crystal	case	method	remark	bond length Ru-H [Å]	shortest bond length Ru-Ru [Å]	longest bond length Ru-Ru [Å]
Ru(0001) (clean surface)	surface Ru atom (bonded to H and 9 Ru; level with the adsorbate-free surface's top heavy atom; one of 2 alike) beside the adsorbed product of the step C5H5* → C5H4* + H* (earlier: Cp is adsorbed alone), coverage 0.99 per nm²	r2SCAN+rVV10	the product may have lower forms	1.93	2.59	2.73